Computed values

ordered Ba2.5Ca0.5SrTa2O9 [P-6] | DFT (PBEsol) (remark: doubtful: the cell and its end members may not have kept one structure) | ΔH_mix relative to Ba3SrTa2O9 (P63/m) and Ca3SrTa2O9 (P63/m) 30.93 meV per atom
ordered Ba1.5Ca1.5SrTa2O9 [P-6] | MACE-MPA-0 (machine-learned potential) (remark: doubtful: the cell and its end members may not have kept one structure) | ΔH_mix relative to Ba3SrTa2O9 (P63/m) and Ca3SrTa2O9 (P63/m) 33.52 meV per atom